DFT results

Zn3MgSe4 [P-43m], germanium incorporated on the magnesium sublattice, ordered phase of the alloy; DD-RSH-CAM; minimum Ge–Se interatomic distance in charge state +2: 2.38 Å; Δr(Ge) from the lattice site, q = +2: 0.03 Å; minimum Ge–Se interatomic distance in charge state 0: 2.66 Å; Δr(Ge) from the lattice site, q = 0: 0.02 Å
rhombohedral Bi2Se3, germanium incorporated on the selenium sublattice, Wyckoff 6c, CN = 3 (Bi), d_avg = 2.85 Å; hybrid DFT (HSE06) (remark: this charge state isn't settled); minimum Ge–Se interatomic distance in charge state +4: 2.44 Å; Δr(Ge) from the lattice site, q = +4: 2.05 Å; minimum Ge–Se interatomic distance in charge state 0: 2.53 Å; Δr(Ge) from the lattice site, q = 0: 0.52 Å; minimum Ge–Bi interatomic distance in charge state -2: 2.83 Å; Δr(Ge) from the lattice site, q = -2: 0.45 Å
rock-salt PbSe [Fm-3m], Ge on Se's site; hybrid DFT (HSE06) (remark: this charge state isn't settled); minimum Ge–Se interatomic distance in charge state +4: 2.51 Å; Δr(Ge) from the lattice site, q = +4: 2.41 Å; minimum Ge–Pb interatomic distance in charge state -2: 2.88 Å; Δr(Ge) from the lattice site, q = -2: 0.00 Å